Compound, Symmetry, Theory, Result
MnRhBi3, "Cmmm, #65", r2SCAN+rVV10, maximum atomic magnetic moment μ_max 4.21 Bohr magnetons; saturation magnetization 0.00 T; modulus of the electron spin polarization P(EF) 0.00 %; FM stabilisation energy against the most favourable competing order -25 meV per magnetic atom
BiSb7O19, "Pc, #7", DFT-r2SCAN, volume 11.9 Å³ per atom